Calculated properties

When ZrTi5Fe4Cu2 in I4/mmm is calculated with MS2 (remark: doubtful: it includes the strain energy of another functional's geometry), the alloy formation enthalpy from the P4/mmm parent compounds Zr₃Fe₂Cu and Ti₃Fe₂Cu is 35.50 meV per atom.